Mg4IrPdIn2 (space group P-6m2) / LDA / average DOS within approximately ±0.2 eV of the Fermi level 0.488 states/eV per atom
(101)-oriented ordered Ba₂.₅Ca₀.₅Mg₂ surface (space group P4/mmm), slab thickness = 16.7 Å / LDA (remark: doubtful: it includes the strain energy of another functional's geometry) / surface energy per unit area 0.8 J/m²